Crystal & Symmetry & Case & Method & Result \\
\hline
ordered Mg$_{0.2}$Zn$_{0.8}$Sc & P4/mmm, #123 & Zr$_\text{Sc}$ center (site 3 of 3), 1/20 substitution & DFT-PBEsol & substitution energy 0.30 eV \\
Co$_4$ZrP$_2$(001) surface & P4$_2$/mnm, #136 & thickness t = 7.0 Å & DFT-PBEsol & net magnetic moment 0.42 μB per atom \\
Pd14CuBi & Amm2 & neutral Pd vacancy (site 5 of 7), 32-atom cell & DFT-r2SCAN & mean outward shift of the defect site's first shell of neighbours -0.039 Å; largest shift of a host atom 0.070 Å \\
Föppl-structure LiO & - & Cr$_\text{Li}$ center (site 1 of 2), 1/36 substitution & TPSSh & net spin moment of the cell 3 μB; largest spin moment on one atom 1.981 μB \\